Compound & Symmetry & System & Method & Remark & Result \\
\hline
SiHI2 adsorbed on Ni/Si-terminated NiSi(111) precovered with 2.6 Si per nm² & - & 1.16 nm² cell & r2SCAN+rVV10//rev-vdW-DF2 & the same calculation in rev-vdW-DF2 missed its lab check on clean surfaces & E_form (ref. HI(g), SiH₄(g), H₂(g)) -2.44 eV \\
wurtzite CoO(0001) with 5.7 bridging OH per nm² (a model of native cobalt oxide) & - & reaction O-H* + Hf(NMe2)4 → O-Hf(NMe2)3* + HNMe2 (Hf(NMe2)4 = tetrakis(dimethylamido)hafnium) at a full inhibitor layer of aniline (bound by aniline + OH* → C6H6N* + H2O; 3.6 per nm²), 1.40 nm² cell & rev-vdW-DF2//r2SCAN+rVV10 & not checked against measurements; this method nearly closes the oxide's gap & apparent barrier (transition state vs. separated reactants) 0.43 eV; E_a from the adsorbed state 1.08 eV \\
a-SiO₂ slab with 4.1 surface OH per nm² & - & tetrakis(dimethylamido)hafnium adsorbed on a full inhibitor layer of butanoic acid (bound by nPrCOOH + OH* → C4H7O2* + H2O; 3.4 per nm²), less one molecule per cell,, 1.45 nm² cell & transition-state theory on r2SCAN+rVV10 & not checked against measurements; one patch of a glass that a learned potential made; the slab has a lower form; with estimated vibrations & log10 of the molecular desorption rate constant in s⁻¹ at 150 °C 11.3 \\
Si(001)-(2×1) slab with the remaining surface sites passivated by hydrogen & - & band of the antisymmetric deformation of SnH3 bonded to Ge (2 modes per cell) at the reacting site after the step SnH4(g) → SnH3* + H* (at the two atoms of one dimer (bare Ge and bare Ge)), 2.4 nm² cell & rev-vdW-DF2 & the product may have lower forms & harmonic band position averaged over modes with intensities as weights 685 cm-1 \\
the antiphase boundary on (0 0 1) with displacement vector 1/2[1 0 0] in fluorite AuAl2 & - & - & r2SCAN meta-GGA & - & V_exc per unit area 0.07 Å; minimum Al-Al distance 2.99 Å; minimum Al-Au distance 2.59 Å; minimum Au-Au distance 3.13 Å \\
substrate-free Hf₀.₅Zr₀.₅O₂ film 6 cation layers thick, cut parallel to the (010) plane of the non-polar Pbcn crystal & - & indexed on a 4.9 × 5.7 × 5.2 Å cell, Hf and Zr in alternate planes, with 2 H2O taken up on each face per 26 Å² cell & r2SCAN+rVV10 & not checked against measurements; it may have no barrier to the lower form; sensitive to the arrangement of H; only metastable & effective coordination number (ECN) in cation layer 1, counting from the face with higher E_vac 5.7; effective coordination number (ECN) in cation layer 2, counting from the face with higher E_vac 5.8; effective coordination number (ECN) in cation layer 3, counting from the face with higher E_vac 5.8; effective coordination number (ECN) in cation layer 4, counting from the face with higher E_vac 5.8; effective coordination number (ECN) in cation layer 5, counting from the face with higher E_vac 5.8; effective coordination number (ECN) in cation layer 6, counting from the face with higher E_vac 5.7 \\
2H-WS2 & P63/mmc & K on W's site & r2SCAN+rVV10 & the spin is unsure & number of unpaired electrons in the 0 charge state 1; K local moment for q = 0 (PAW sphere) 0.01 μB \\
MnP-type PtSi(010) with one adsorbed O atom per cell & - & 134 Å² surface cell & PBEsol with spin–orbit coupling + Boltzmann transport & the same calculation in r2SCAN missed its lab check on pure metals & 1 − p, with p the Fuchs specularity parameter (0 for specular reflection) 0.708; direction-averaged (ρ − ρ_bulk)·d per surface of a thick film 19.65 μΩ cm nm; Δρ·d per surface, thick-film limit, I ∥ [100] 18.91 μΩ cm nm; Δρ·d per surface, thick-film limit, I ∥ [001] 20.35 μΩ cm nm; diffuse scattering cross-section per defect, σ_diff 52.5 Å²; Δ(ρd) at 1 defect/nm², relative to the clean surface 14.58 μΩ cm nm \\